| Compound | Symmetry | Case | Functional | Remark | Result |
|---|---|---|---|---|---|
| MoSi2(100) surface | I4/mmm, #139 | silicon atom 1.48 Å under the top atom of a C11b-type slab, 16.0 Å thick, cut across an interlayer gap of 1.60 Å, molybdenum and silicon terminating both faces, geometry optimized in a (1×1) cell | r²SCAN | - | outward displacement from the bulk site 0.03 Å; lateral displacement from the bulk site 0.01 Å; Bader charge -0.01 e; shortest Si-Mo distance 2.507 Å |
| PtAl2(110) surface | Fm-3m, #225 | CaF2-type, Al site 2.03 Å beneath the outermost atom of a 16.7 Å slab, each surface terminated by Pt and Al, cut across a 2.09 Å interplanar gap, relaxed in a 1×1 surface unit cell | r²SCAN | - | outward displacement from the bulk site -0.01 Å; lateral displacement from the bulk site 0.02 Å; Bader charge 1.97 e; shortest Al-Pt distance 2.498 Å |
| CoSi2 | - | open step along [11-2] on the (111) surface, fluorite structure, unreconstructed, terrace ending in a whole Si-Co-Si layer, one layer high, from the vicinal (153) surface with terraces 5.6 Å wide, lowest-energy edge termination in PBEsol at midway chemical potentials, whose least coordinated atom is Si with 5 neighbours, with 1 more Si atom per period than the crystal and its terraces would have, for the Si atom with 7 neighbours within 2.76 Å | GGA-PBEsol | - | outward displacement from the bulk site (normal to the vicinal surface) -0.04 Å; mean change in its bond lengths from the bulk -0.6 % |
| BaTiO3 | P4mm | (100) surface, tetragonal perovskite structure, 15.9 Å slab, relaxed in the 1×1 cell, cut between atomic planes 1.99 Å apart, with Ti and O outermost on one side and Ba and O on the other, on the side cut with Ti and O outermost, for the Ti atom 0.16 Å below the outermost atom | r²SCAN | in r2SCAN the structure is unstable, or nearly so, even before it's strained; may depend on the slab's thickness | outward displacement from the bulk site -0.12 Å; lateral displacement from the bulk site 0.06 Å; Bader charge 2.23 e; shortest Ti-O distance 1.776 Å |
| Si3N4(11-20) surface | P63/m, #176 | β-Si3N4-type structure, 19.0 Å slab, relaxed in the 1×1 cell, a cut that shares one atomic plane's atoms between the two sides, with N outermost on both sides, for the N atom 0.89 Å below the outermost atom | r²SCAN | - | outward displacement from the bulk site -0.10 Å; lateral displacement from the bulk site 0.51 Å; Bader charge -2.29 e; shortest N-Si distance 1.789 Å |
| Al2O3(10-10) surface | R-3c, #167 | prototype: corundum, slab: 12.4 Å, surface cell: 1×1 (atoms relaxed), layer spacing at cut: 1.15 Å, termination: O (both faces), atom: Al, depth below top atom: 0.42 Å | r²SCAN | may depend on the slab's thickness | outward displacement from the bulk site -0.16 Å; lateral displacement from the bulk site 0.07 Å; Bader charge 2.46 e; shortest Al-O distance 1.693 Å |
| Rh | Fm-3m, #225 | A step (close-packed, with a square microfacet) on the (111) surface, unreconstructed monatomic step, vicinal (223) surface, terrace width 10.8 Å, Rh atom with coordination number 10 (cutoff 3.20 Å) | GGA-PBEsol | - | outward displacement from the bulk site (normal to the vicinal surface) 0.04 Å; mean change in its bond lengths from the bulk -0.1 %; centre of its occupied d states (relative to the Fermi level) -2.69 eV |
| Pt | Fm-3m, #225 | A step (close-packed, with a square microfacet) on the (111) surface, unreconstructed monatomic step, vicinal (557) surface, terrace width 13.6 Å, Pt atom with coordination number 10 (cutoff 3.32 Å) | GGA-PBEsol | - | outward displacement from the bulk site (normal to the vicinal surface) 0.19 Å; mean change in its bond lengths from the bulk 1.1 %; centre of its occupied d states (relative to the Fermi level) -2.76 eV |